Task: estimate the BEEF-vdW on rev-vdW-DF2 geometries result for an ordered monolayer of the thiol C10H5F17S (R-SH → RS* + H*, R = 1H,1H,2H,2H-perfluorodecyl, H* on a surface anion) on adsorbate-free monoclinic ZrO2(-111) surface (2.25 × 10¹⁴ molecules/cm², 1 per cell) (remark: not checked against measurements).
Answer: energy of reaction per attached molecule starting from the unfunctionalised substrate and the gas (negative if downhill) -1.70 eV

Task: estimate the ωB97M-V//PBE0-D3(BJ) result for the gas-phase reaction Cu(hfac)(PF3) → Cu(hfac) + PF3 (hfac: hexafluoroacetylacetonato) (remark: this method missed its lab check).
Answer: bond strength as the dissociation enthalpy at T = 298 K 129.1 kJ mol⁻¹, G(products) − G(reactants) at 298 K and 1 bar 83 kJ mol⁻¹, G(products) − G(reactants) at 500 K and 1 bar 48 kJ mol⁻¹ and G(products) − G(reactants) at 700 K and 1 bar 15 kJ mol⁻¹

Task: estimate the PBE0-D3(BJ)//ωB97X-D3(BJ) result for gaseous AsH2(NEtMe) (name: (ethylmethylamino)arsine) (remark: not checked against measurements; the ion is at best metastable).
Answer: adiabatic ionization energy 7.49 eV, EA_adiab -0.56 eV and anion vertical detachment energy 0.82 eV

Task: estimate the transition-state theory on r2SCAN+rVV10 (no better than guessing on published processes) result for the initial uptake of PH3 with no inhibitor on bare Si(100), with buckled dimers (p(2×2)) versus amorphous Al2O3 with 7.2 OH per nm² (precursor at 10 Pa) (remark: this method missed its lab check on sticking probabilities; first steps on ideal surfaces, not a film's selectivity; one patch of a glass that a learned potential made; the limits are for a further step that takes 1 s or no time; the slab has a lower form; this approach missed its lab check on selectivity; uptake on bare Si may be too low).
Answer: lower limit on log10 of the uptake rate on the bare Si surface normalized to that on Al2O3 at 400 °C 8.9, lower limit on log10 of the uptake rate on the bare Si surface normalized to that on Al2O3 at 500 °C 6.4, lower limit on log10 of the uptake rate on the bare Si surface normalized to that on Al2O3 at 600 °C 4.1, upper limit of the log10 uptake rate ratio, bare Si vs. Al2O3, at 400 °C 17.2, upper limit of the log10 uptake rate ratio, bare Si vs. Al2O3, at 500 °C 16.0 and upper limit of the log10 uptake rate ratio, bare Si vs. Al2O3, at 600 °C 14.5

Task: estimate the ωB97M-V//ωB97X-D3(BJ) result for the gas-phase ion-pair formation e⁻ + ZnEt2(OMe2) → ZnEt(OMe2)⁺ + C2H5⁻ + e⁻ (remark: not checked against measurements).
Answer: 0 K thermochemical threshold energy 8.28 eV

Task: estimate the r2SCAN+rVV10 result for a full inhibitor layer of butanal (bound by butanal → C4H8O*) on Cu2O(100) with 5.6 bridging OH/nm² (model of native copper oxide) (1.43 nm² periodic slab, molecular surface concentration 5.6 nm⁻²) (remark: sensitive to the site; this layer may not form).
Answer: average C-O bond length to the surface 1.45 Å, average O-Cu bond length to the surface 1.90 Å, mean net Bader charge of the largest adsorbed fragment per molecule -0.10 e and supercell dipole moment change from the uninhibited surface, positive when the positive end points to the vacuum 0.12 e Å

Q: What does hybrid DFT (HSE06) give for Hf0.25Zr0.75O2 (polar orthorhombic Pca2₁) doped with Ca on 3.12% of the cation sublattice and charge-balanced by vacancies on 1.56% of O sites (fully relaxed, one Zr24Hf7CaO63 special quasirandom structure (SQS), single-domain, x_1 along the long axis and x_3 along P, with P referenced to fluorite) (remark: not checked against measurements)?
A: The piezoelectric tensor component d33 is -1.3 pm/V, the piezoelectric tensor component d31 is -3.4 pm/V, the piezoelectric tensor component d32 is -2.6 pm/V, the piezoelectric tensor component d15 is -3.6 pm/V, the piezoelectric tensor component d24 is 6.7 pm/V and the d33,f piezo coefficient of a clamped thin film (c-axis direction) is -3.03 pm/V.

Q: What does DFT (r2SCAN) give for Au on Si's site next to interstitial C in diamond cubic Si in Fd-3m (charge -2, Cs symmetry, atom: the defect's C, with 3 Si as neighbours)?
A: The on-site force constant along the stiffest axis (all other atoms fixed) is 37.5 eV/Å², the middle eigenvalue of the on-site force-constant matrix with all other atoms held fixed is 16.5 eV/Å² and the lowest eigenvalue of the single-atom Hessian (all other atoms frozen) is 4.19 eV/Å².